Simulation summary

1. initially bare α-Al2O3(1-102), after replacing 12.3 O per nm² by S, reaction O(surface) + 1/2 S2(g) → S(surface) + 1/2 O2(g), lateral cell area of 1.22 nm²: r²SCAN+rVV10 (remark: not checked against measurements; a rebuilt layer, which a real surface needn't reach) cumulative average reaction energy up to this coverage, starting from zero 2.51 eV
2. gas-phase reaction Co(CO)(NO)(tetrahydrofuran) + e⁻ → Co(CO)(NO)⁻ + tetrahydrofuran⁺ + e⁻, thf: tetrahydrofuran: PBE0-D3(BJ)//ωB97X-D3(BJ) (remark: not checked against measurements) thermochemical threshold E<sub>th</sub>(0 K) 8.53 eV
3. Ru (P6<sub>3</sub>/mmc), cleavage along a (0001) plane doped with Ag at Ru sites, Ag coverage 3.95 atoms nm⁻² or 1 per 4 primitive 1×1 cells, no net cell charge, cleavage through a 2.13 Å interlayer gap: DFT (r2SCAN) (remark: not checked against measurements) rigid ΔW<sub>sep</sub> per Ag atom (doped minus pure crystal) -1.54 eV, peak tensile stress in unrelaxed cleavage 33.5 GPa, relative change in maximum cleavage stress compared with the pristine crystal -15.4 %
4. amorphous In-Ga oxide (In:Ga = 1:1), Ga atom (bonded to 4 O; 3.15 Å from the defect) at an O vacancy (charge +2; the missing O was bonded to 2 In and 1 Ga; nearest metals In at 2.1 Å, In at 2.7 Å, Ga at 3.0 Å, Ga at 3.0 Å and Ga at 3.2 Å): LAK on r²SCAN geometries (remark: such values missed their lab check; a learned potential made the glass; includes a lasting rearrangement of the glass) ⁷¹Ga quadrupolar coupling constant C_Q 12.9 MHz
5. near-interface Zn_Hf in an a-HfO<sub>2</sub>/a-InGaZn<sub>4</sub>O<sub>7</sub> stack, distance to interface 1 = 2.5 Å, in a-HfO<sub>2</sub>, O coordination number 7: DFT (r2SCAN) (remark: one site in one model; a metastable level in HSE06; involves a charge at which the stack's own anions bond to each other; not converged with the cell's size; the same calculation in HSE06 missed its lab check) thermodynamic transition level ε(+2/+1) relative to the valence band maximum of amorphous InGaZn<sub>4</sub>O<sub>7</sub> 1.17 eV
6. neutral Al–Sb bond hydrolysis in Al(OH)<sub>2</sub>(H<sub>2</sub>O)–SbH<sub>2</sub> (AlSb cluster model) in water, 3 extra explicit H2O, pure water, hydrolysis reaction: r²SCAN-D4/SMD//B3LYP-D4 (remark: this method missed its lab check; includes the metal's uptake of water; the metal may hold too few waters) G(TS2) − G(separated reactants) for H transfer at 25 °C -19.1 kJ mol⁻¹
7. amorphous Ga-Zn-O with Ga:Zn = 1:2, Ga atom (neighbours O at 1.85, 1.89, 2.04 and 2.12 Å; H at 1.68 Å; nearest metal Zn at 2.92 Å; 1.68 Å from the defect) at an O vacancy holding one H (charge 0; as H on metal; the missing O was bonded to 1 Ga and 3 Zn; nearest metals Ga at 2.0 Å, Zn at 2.0 Å, Zn at 2.5 Å, Zn at 2.5 Å and Zn at 2.8 Å): HSE06 on r²SCAN geometries (remark: not checked against measurements; a learned potential made the glass; this method's Ga and In couplings were 30 to 70% too small in two measured radicals; the isotropic part lacks core polarization; this form is never the stable one in HSE06) a<sub>iso</sub> for ⁶⁹Ga 38.1 MHz, gallium-69 principal hyperfine value of least magnitude 34.4 MHz, principal value of A(⁶⁹Ga) with the second-largest magnitude 34.9 MHz, largest-magnitude principal value of the ⁶⁹Ga hyperfine tensor 45.0 MHz
8. amorphous multicomponent oxide with In, Ga and Zn cations in a mole ratio of 3:1:2, O atom (of a hydroxyl; neighbours In at 2.21 Å (which has 5 O), In at 2.26 Å (6 O), In at 2.37 Å (6 O); H at 0.966 Å; 0.97 Å from the defect) at interstitial H (charge +1; as a hydroxyl; nearest metals Ga at 2.7 Å, In at 2.8 Å, In at 2.8 Å, In at 2.8 Å and Zn at 2.9 Å): r²SCAN with a full core hole (remark: such values missed their lab check; a learned potential made the glass; includes a lasting rearrangement of the glass) O K-edge XAS onset shift vs. the same atom in the defect-free structure 1.07 eV, ΔE<sub>centroid</sub> (O K-edge XAS, relative to the same atom without the defect) 1.02 eV
9. near-interface oxygen vacancy in a-ZrO<sub>2</sub>/a-Al<sub>2</sub>O<sub>3</sub>, distance to interface 1 = 1.9 Å, in a-Al<sub>2</sub>O<sub>3</sub>, Al coordination number 3: hybrid DFT (HSE06) (remark: one site in one model; the glass itself may hold the carrier; includes a wider rearrangement of the stack; not converged with the cell's size; a lower structure may be missing; this method missed its lab check; includes rebonding) configuration coordinate displacement ΔQ for the +2/0 transition 22.4 amu^½ Å
10. bixbyite In2O3 (Ia-3), N on O's site next to Zn on In's site, charge -1, C1 symmetry, atom: the defect's N, with 3 In and 1 Zn as neighbours: DFT (r2SCAN) highest local vibrational mode (LVM) frequency with only this atom allowed to move 645 cm⁻¹, ν̃_E (intermediate-stiffness axis, all other atoms fixed) 483 cm⁻¹, Einstein wavenumber along the softest principal axis (all other atoms fixed) 298 cm⁻¹
11. rearranged form of bare monoclinic HfO2(001), then modified (added HCl: 0.9 per nm²), recoil ejection of Cl from the surface, single trajectory, Cl bonded to 2 Hf atoms of the slab and 0.86 Å lower than the highest atom, given 6.909 eV of kinetic energy along the outward normal, 1.06 nm² supercell, T = 0 K: r²SCAN molecular dynamics (remark: the fragment may still share charge with the slab where its flight was stopped) normal kinetic energy of the Cl atom at 8.71 fs 6.46 eV, normal kinetic energy of the Cl atom at 17.71 fs 5.56 eV, normal kinetic energy of the Cl atom at 26.71 fs 4.66 eV, normal kinetic energy of the Cl atom at 37.21 fs 3.76 eV, normal kinetic energy of the Cl atom at 49.21 fs 2.97 eV, normal kinetic energy of the Cl atom at 62.71 fs 2.34 eV
12. zinc-blende GaP (F-43m), N on P's site next to Zn on Ga's site, in its lowest form at each charge: hybrid DFT (HSE06) (remark: not checked against measurements) relaxation volume for q = -1, E<sub>F</sub> at the VBM -22.3 Å^3, relaxation volume for q = -1, E<sub>F</sub> at the CBM -19.2 Å^3, change in formation energy per unit tensile biaxial strain in the (001) plane for charge state -1 with the Fermi level at the valence band maximum 140 meV/%, minimum ∂E<sub>form</sub>/∂ε over orientations, uniaxial tension along [110] with lateral relaxation, charge state -1, Fermi level at E<sub>v</sub> 64 meV/%, upper limit over orientations of the formation energy vs. tensile strain slope, uniaxial stress along [110], charge -1, Fermi energy at the valence band edge 73 meV/%
13. an O vacancy with added F near the interface of amorphous La2O3 on amorphous HfO2, 0.5 Å into the amorphous HfO2 from interface 1: DFT (r2SCAN) (remark: one site in one model; shallow levels aren't counted) stable defect charge from VBM to CBM of amorphous La<sub>2</sub>O<sub>3</sub> 1 e
14. SiO<sub>2</sub> (amorphous, surface OH: 4.1 nm⁻²), band of the Si-O stretch of O bonded to Hf and Si (one mode per cell) at the reacting site before the step O-H* + O-HfCl3* → (O)2HfCl2* + HCl (earlier: HfCl4 binds at O-H and loses Cl as HCl), lateral cell size 1.5 nm²: rev-vdW-DF2 (remark: one small patch, and a learned potential made the glass) average length of the stretching bonds 1.599 Å
15. CH<sub>2</sub>C(C)C(C)CH<sub>2</sub>(ads) → 2 CH<sub>2</sub>CC(ads) on RuAl(110) with Al/Ru termination: harmonic transition-state theory on r²SCAN+rVV10//rev-vdW-DF2 (remark: the same calculation in rev-vdW-DF2 missed its lab check on barriers; the slab's lower magnetic state isn't used) log10 of the forward rate coefficient in s⁻¹ at 200 °C 3.4, log10 of the forward rate coefficient in s⁻¹ at 300 °C 5.3, log10 of the forward rate coefficient in s⁻¹ at 400 °C 6.6, lg(k<sub>rev</sub>/s⁻¹) at 300 °C, site-normalised, unit coverages 8.0
16. reaction IrCp(CO)2* → Ir(CO)2* + (Cp)* on Ir(211) precovered with 7.7 NH per nm², simulation cell of 1.82 nm² in the surface plane: harmonic transition-state theory on optB88-vdW//rev-vdW-DF2 (remark: the same calculation in rev-vdW-DF2 missed its lab check on clean surfaces' barriers; the barrier may be too high, as the path starts above the reactants' lowest state; may be too fast, as any rise to the separated fragments isn't counted) log10 of the forward rate coefficient in s⁻¹ at 200 °C 8.0, log10 of the forward rate coefficient in s⁻¹ at 300 °C 9.0, log10 of the forward rate coefficient in s⁻¹ at 400 °C 9.7, log10 of the reactive sticking coefficient at 300 °C, neglecting site blocking by the layer 0.0
17. Al on Hf's site near the interface of monoclinic HfO2(001) on amorphous SiO2, 0.6 Å into the monoclinic HfO2 from interface 2, at a site bonded to 7 O: DFT (r2SCAN) (remark: one site in one model; shallow levels aren't counted) stable charge q for E<sub>F</sub> at the VBM of monoclinic HfO<sub>2</sub> 0.00 e, stable charge state for a Fermi level at the conduction band bottom of monoclinic HfO<sub>2</sub> -1 e
18. amorphous multicomponent oxide with In, Ga and Zn cations in a mole ratio of 4:1:1, O atom (neighbours Zn at 2.02 Å (which has 4 O), In at 2.16 Å (5 O), In at 2.16 Å (6 O), In at 2.39 Å (7 O)), quenched structure 6, no defects, broadening of 1 eV, energy axis shifted so the ZnO peak matches experiment: r²SCAN with a full core hole (remark: such values missed their lab check; a learned potential made the glass) E<sub>onset</sub> (O K-edge, σ = 0.25 Mb) 531.59 eV, O K-edge XAS intensity-weighted average energy (IWAE, 528–548 eV) 538.02 eV, O K-edge XAS peak position (1st of 2 peaks) 533.5 eV, E<sub>peak</sub> (O K-edge XAS, 2nd of 2 peaks) 537.3 eV
19. aqueous cleavage of the Sn-O bond of Sn(OH)<sub>3</sub>-OZn(OH)(H<sub>2</sub>O)<sub>2</sub> (a cluster model of an oxide of In, Ga, Zn or Sn, such as IGZO or ITO) by H<sub>3</sub>PO<sub>4</sub>, microsolvated by 3 extra waters, 1 mol/L etchant, metal binds the entering ligand first: ωB97M-V/SMD//B3LYP-D4 (remark: this method missed its lab check; includes the metal's uptake of water; the metal may hold too few waters; forms with a further bridge, which can be much lower, were left out) electronic energy of the exit-channel complex relative to the separated-reactant asymptote -228.0 kJ mol⁻¹
20. amorphous In-Zn-O with In:Zn = 5:1, O atom (of a hydroxyl; neighbours Zn at 1.97 Å (which has 3 O), In at 2.13 Å (6 O), In at 2.36 Å (6 O); H at 1.048 Å; 1.05 Å from the defect) at interstitial H (charge -1; as a hydroxyl; nearest metals Zn at 2.4 Å, In at 2.6 Å, In at 2.6 Å, In at 2.7 Å and In at 2.9 Å): HSE06 ΔSCF on r²SCAN geometries (remark: a learned potential made the glass; metals trap two of the electrons, and in HSE06 such forms are almost never as stable as charge +1; includes a lasting rearrangement of the glass; without the cell's charged background, about 0.2 eV higher per unit of positive charge) ΔBE(O 1s) relative to the O mean in the defect-free film 0.39 eV
21. bare (111)-oriented nickel surface, ordered monolayer of the carboxylic acid C12H24O2 (R-COOH → RCOO* + ½ H2, R = undecyl), 3.85 × 10¹⁴ molecules/cm², 1 per cell: r²SCAN+rVV10 on rev-vdW-DF2 geometries (remark: not checked against measurements) reaction energy per molecule relative to the uncoated surface and gas-phase molecules (negative = favorable) -2.03 eV, bare-surface work function Φ<sub>0</sub> 5.00 eV
22. antipolar orthorhombic (Pbca) ZrO2 with Nd on 6.25% of the cation sites and compensating vacancies on 1.56% of the O sites, clamped to the polar phase's (001) plane at +2% biaxial strain, in its own lowest orientation, one quasi-random Zr30Nd2O63 cell: DFT-LDA (remark: not checked against measurements) ΔE vs. polar Pca21 film -17.7 meV per formula unit
23. hydrogen interstitial near the heterointerface of an amorphous HfO<sub>2</sub> film on amorphous In<sub>2</sub>O<sub>3</sub>, z = 0.9 Å into a-In<sub>2</sub>O<sub>3</sub> (z = 0 at interface 1), nearest bonded atoms 1 O at q = +1 and 2 In at q = -1: hybrid DFT (HSE06) (remark: one site in one model) net spin magnetic moment in charge state +1 0.00 μB, minimum bond length at the H atom (H–O bond), charge state +1 0.970 Å, IAO charge of the H atom, charge state +1 0.39 e
24. iridium impurity at the CSL Σ3 (111)[1-10] symmetric tilt boundary in face-centred cubic copper, one solute per 0.66 nm² of boundary area: DFT (PBEsol) (remark: only its sign in r2SCAN was checked against measurements) effect of solute on work of separation, per solute atom, Rice-Wang (positive = cohesion-enhancing, negative = embrittling), ground-state solute site on either fracture surface 0.12 eV